Calculated properties

AlO(OH) (aluminium oxyhydroxide) (space group No. 160)
functional: r2SCAN+rVV10
crystal density: 3.19 g cm⁻³
E_compound − E_competing phases: 29 meV atom⁻¹
cohesive energy E_c: 5.47 eV per atom
observed: AlO(OH) (diaspore, Pnma): density = 3.4 g/cm³ (specific gravity)